Co2CuGe (No. 139); r2SCAN; magnetic moment: 0.0 μB per atom
K4CaPu3O8 (No. 166); r2SCAN; calculated energy band gap: 0.0 eV
Cs2TlRuF6 (No. 225); HSE06; maximum absolute site-projected moment within Ru spheres: 0.66 Bohr magnetons
CaMg2Pd2Sn2 (No. 166); r2SCAN; orbital-resolved DOS at EF for Ca 3d (eV⁻¹ per Ca atom): 0.28; orbital-resolved DOS at EF for Pd 4d (eV⁻¹ per Pd atom): 0.33; orbital-resolved DOS at EF for Sn 5s (eV⁻¹ per Sn atom): 0.026; orbital-resolved DOS at EF for Sn 5p (eV⁻¹ per Sn atom): 0.88
Cs4MnSe4 (No. 68); r2SCAN+rVV10; μ_Mn: 3.14 Bohr magnetons; μ_Se: -0.07 Bohr magnetons
La3Sb2P (Fddd); r2SCAN+rVV10; volume per atom: 32 Å³ per atom
C4H6CuN3 (No. 122); r2SCAN+rVV10; conduction-band density-of-states effective mass: 5.6 m_e; effective density of states at the conduction band edge at room temperature: 3.3e+20 cm^-3; splitting between the lowest and second-lowest conduction bands: 0.04 eV; effective hole mass: 8.0 m_e; valence-band density-of-states effective mass: 11 m_e; valence band effective density of states Nv at room temperature: 9.8e+20 cm^-3
Pt2SnBi (No. 59); r2SCAN; shear modulus: 36.4 GPa; E-modulus: 99.6 GPa; ν: 0.37; crystal density: 13.8 g cm⁻³; bulk modulus of elasticity: 126 GPa; universal anisotropy: 0.84
Y4ZrN5 (I4/m); r2SCAN; energy width ΔE of the hyperbolic window: 0.00 eV; interband ε2 averaged over 800–2500 nm: 2.2
Hf3Cu2Al3 (No. 63); r2SCAN; calculated energy band gap: 0.0 eV
Y2BiRuO8 (No. 65); r2SCAN; average spin moment per Ru atom including induced moments: 1 Bohr magnetons
HgPd2PtO6 (Cmmm); r2SCAN; Bader partial charge averaged over Hg sites: 1.11 e; Bader partial charge averaged over Pd sites: 1.47 e; Bader partial charge averaged over Pt sites: 1.11 e; Bader partial charge averaged over O sites: -0.86 e